## gaseous CdF2⁺, doublet, cation of: cadmium difluoride
ωB97X-D3(BJ) results
harmonic vibrational wavenumber (mode 1 of 4, in increasing order): 58 cm^-1
harmonic vibrational wavenumber (mode 2 of 4, in increasing order): 59 cm^-1
harmonic vibrational wavenumber (mode 3 of 4, in increasing order): 207 cm^-1
harmonic vibrational wavenumber (mode 4 of 4, in increasing order): 640 cm^-1

## Ca2Au2Pb in P4/mbm, no. 127, r2SCAN-relaxed structure
HSE06 results
ballistic conductance per unit area across the (001) plane: 0.504 ×10¹⁵ S/m²
ballistic conductance per unit area across the (100) plane: 0.380 ×10¹⁵ S/m²
ballistic conductance per unit area across the (110) plane: 0.372 ×10¹⁵ S/m²
ballistic conductance per unit area across the (101) plane: 0.528 ×10¹⁵ S/m²
ballistic conductance per unit area across the (111) plane: 0.531 ×10¹⁵ S/m²

## NiSi in Pnma, no. 62, F at a vacancy trap on the Si sublattice
r2SCAN+rVV10 on rescaled r2SCAN geometries results
remark: not checked against measurements
log₁₀(N_vac/N_host) for a trapped F fraction of 0.5 at T = 100 °C: -34.5
log₁₀(N_vac/N_host) for a trapped F fraction of 0.5 at T = 400 °C: -19.2
log₁₀(N_vac/N_host) for a trapped F fraction of 0.5 at T = 800 °C: -12.1

## diamond cubic Si in Fd-3m, interstitial W, charge +1, spin 1/2, about C3v symmetry, nucleus: Si with 4 Si at 2.34 to 2.35 Å, 4.84 Å from the atom with the most spin
HSE06 results
remark: sensitive to the k-mesh
spin density integrated over the atom's Voronoi cell: 0.055 electrons
s-projected spin magnetization within the atom's PAW sphere: 0.006 electrons
p-projected spin magnetization within the atom's PAW sphere: 0.026 electrons
Nd↑ − Nd↓ in the atom's PAW sphere: 0.001 electrons

## amorphous In-Zn oxide (In:Zn = 5:1), In atom (bonded to 6 O at 2.04 to 2.50 Å), defect-free, quenched sample 1
HSE06 on r2SCAN geometries results
remark: such values missed their lab check, which had only other elements; a learned potential made the glass
¹¹⁵In NQCC (C_Q): -326 MHz

## bare amorphous InGaZnO4 substrate, C atom (bonded to 3 H and Al; one of 2 alike) of intact adsorbed AlMe2(OiPr), adsorption density 0.86 nm⁻²
r2SCAN ΔSCF on r2SCAN+rVV10 geometries results
remark: its lab check passed, but had no case like this; one small patch, and a learned potential made the glass
C 1s BE (vs. E_vac of the adsorbate-free surface, one-point calibration to experiment): 288.79 eV

## NiSi2 in Fm-3m, no. 225, freestanding 1.24 nm (111) film, 12-atomic-layer slab, Si-terminated on both sides, unrelaxed spacing of 0.78 Å to the subsurface Ni layer
PBEsol on rescaled r2SCAN geometries results
N(EF): 0.357 states/(eV atom)

## hydroxyl-covered monoclinic ZrO2(-111) with a bridging OH density of 4.5 × 10¹⁴ cm⁻², Zr atom (in C6H18N3O3Zr; bonded to 3 N, and to 2 O of the surface) of the adsorbed product of the step O-Zr(NMe2)3* + O3 → O-Zr(NMe2)2(NMeCH2-OOOH)* (earlier: Zr(NMe2)4 binds at O-H and loses NMe2 as HNMe2), adsorption density 0.75 nm⁻²
PBEsol ΔSCF on r2SCAN+rVV10 geometries results
remark: its lab check passed, but had no case like this; the product may have lower forms; less sure for a transition metal in a compound
Zr 3d5/2 binding energy shift relative to the substrate peak: -0.66 eV